According to r²SCAN+D3(BJ)-ATM, Ca2Br3F [Pn-3m] (remark: doubtful: the cell and its end members may not have kept one structure) has an energy of mixing from CaF2 and CaBr2 in the Fm-3m structure of 244.9 meV/atom.